DFT results

## 4H-SiC(0001), with one H on each top Si atom, etch step (*C)SiH3 + *Si-H → *C-*Si + SiH4(g), where the two that stay were already bonded before the step (SiH4 leaving, with a neighbour's H; once the site has reacted with 2 H2), 0.98 nm² cell
r²SCAN+rVV10 results
remark: on the hexagonally stacked one of this polytype's two terraces; charges from the smooth valence density
Bader charge QB (reacting C, TS): -2.65 e
Bader charge QB (reacting H, TS): -0.74 e